{"compound": "C8 La1", "space_group": "P6/mmm, no. 191", "method": "HISS+SOC", "theoretical band-gap energy [eV]": 0.00}
{"compound": "Ge1 Ti1 V1", "space_group": "P4/nmm, no. 129", "system": "(0 0 1) face, film 21.0 angstroms in thickness", "method": "MVS", "theoretical band-gap energy [eV]": 0.00}
{"compound": "Co1 Ni3 Pt1", "space_group": "R3m, no. 160", "system": "(112̄0) face, film 3.9 angstroms in thickness", "method": "LDA", "theoretical band-gap energy [eV]": 0.00}
{"compound": "Mo4 Nb1 Ta2 W2", "space_group": "C2/m, no. 12", "method": "PBEsol", "theoretical band-gap energy [eV]": 0.00}
{"compound": "Co5 Ru2", "system": "(0001) thin film, slab thickness ca. 14 Å, Miller indices {111} in the underlying cubic lattice, Cu substitution at the outermost Ru positions", "method": "HSE06", "theoretical band-gap energy [eV]": 0.00}
{"compound": "K2 Li1 P1", "space_group": "Cmcm, no. 63", "method": "LDA", "theoretical band-gap energy [eV]": 0.68}
{"compound": "Cs1 F3 Na2", "space_group": "Immm, no. 71", "method": "WC", "theoretical band-gap energy [eV]": 5.68}
{"compound": "Ag1 In1 Se2", "space_group": "Pna2₁, no. 33", "measured": "Ag1 In1 Se2 (chalcopyrite, I-42d): band gap = 1.24 eV (300 K)", "method": "HSEsol", "theoretical band-gap energy [eV]": 0.96}
{"compound": "Sr3Mg2", "space_group": "P4/mmm", "system": "(110) surface, 11.8 Å film", "method": "HSE06", "theoretical band-gap energy [eV]": 0.00}
{"compound": "CsCl-type CaHg", "space_group": "Pm3̄m, no. 221", "measured": "band gap = 0 eV (B2 (CsCl type), a metal, no gap)", "method": "rev-vdW-DF2", "theoretical band-gap energy [eV]": 0.00}
{"compound": "B3 W2", "space_group": "Imm2, no. 44", "system": "(1 0 0) face, film 4.5 angstroms in thickness", "method": "HSE06", "theoretical band-gap energy [eV]": 0.00}
{"compound": "Ti2WCu4Al", "space_group": "P21/m", "system": "(010) surface, 8.3 Å film", "method": "rev-vdW-DF2", "theoretical band-gap energy [eV]": 0.00}
{"compound": "NaCl-type NaH", "system": "(0 0 1) face, film 9.6 angstroms in thickness", "method": "HSE06@PBE", "theoretical band-gap energy [eV]": 4.04}
{"compound": "Mo3 Ti4", "space_group": "C2/m, no. 12", "method": "HISS", "theoretical band-gap energy [eV]": 0.00}
{"compound": "Mo4 V1", "space_group": "C2/m, no. 12", "method": "HSEsol+SOC", "theoretical band-gap energy [eV]": 0.00}
{"compound": "HfNiGa", "space_group": "P-62m", "method": "HSE06", "theoretical band-gap energy [eV]": 0.00}